{"compound": "ordered Hf0.25Ti0.75Si", "space_group": "Pm, monoclinic", "method": "rSCAN", "density of states within about 0.2 eV of the Fermi level [states/eV per atom]": 0.267}
{"compound": "PbZnS2", "space_group": "P4/nmm, tetragonal", "system": "at 2 GPa", "method": "rev-vdW-DF2", "density of states within about 0.2 eV of the Fermi level [states/eV per atom]": 0.195}
{"compound": "ordered InP0.5Sb0.5", "space_group": "P3m1, trigonal", "method": "PBEsol", "density of states within about 0.2 eV of the Fermi level [states/eV per atom]": 0.062}
{"compound": "ordered Hf0.5Zr0.5N", "space_group": "C2/m, monoclinic", "system": "+3% uniaxial strain along [001], other dimensions held", "method": "BLYP", "density of states within about 0.2 eV of the Fermi level [states/eV per atom]": 0.259}